TiV3O8 (P2/m) (under biaxial strain of -1.5% in the (001) plane) was studied in PBEsol, where its volume equals 10 Å³ per atom.

LaGaIn2O6 (R3) was studied in PBE, where its elastic constant C33 equals 178.6 GPa, its elastic constant C44 equals 47.53 GPa, its Poisson's ratio (Hill average) equals 0.327, its longitudinal speed of sound in a polycrystal equals 5.471 km/s, its transverse speed of sound in a polycrystal equals 2.772 km/s and its elastic Debye temperature equals 392.2 K.

Within MS2, ordered Na0.5Li0.5Se (P3m1) (ordering with P3m1 symmetry, 50% of pairs unlike) is found to have a calculated band gap of 0.9 eV.

Within PBE, TiZn2 (P63/mmc) (-1% uniaxial strain along [11-20]) is found to have a density of states within about 0.4 eV of the Fermi level of 0.670 states/eV per atom, a spin polarisation near the Fermi level of -11.89 %, a largest spin moment on one atom of 0.894 μB, an energy relative to the unstrained cell of 0.910 meV/atom and a uniaxial stress, positive in tension of -1.759 GPa.